First-principles data

crystal & symmetry & system & functional & remark & principal ²⁷Al hyperfine coupling of smallest magnitude [MHz] & intermediate-magnitude principal component of A(²⁷Al) [MHz] & largest-magnitude principal value of the ²⁷Al hyperfine tensor [MHz] \\
\hline
alpha-Al₂O₃ & - & magnesium incorporated on the aluminum sublattice paired with zinc incorporated on the aluminum sublattice (MgAl–ZnAl), charge 0, spin 1, about C1 symmetry, nucleus: Al with 6 O at 1.83 to 2.01 Å, 1.84 Å from the atom with the most spin & HSE06 & the isotropic part lacks core polarization & -11.4 & -13.3 & -13.6 \\
wurtzite AlN & P63mc & B on Al's site next to interstitial H, charge 0, spin 1/2, about Cs symmetry, nucleus: Al with 4 N at 1.88 to 1.92 Å and 1 B at 2.46 Å, 2.46 Å from the atom with the most spin, mean of 2 alike & HSE06 & this charge is never the stable one; the isotropic part lacks core polarization & 0.50 & -13.8 & -14.2 \\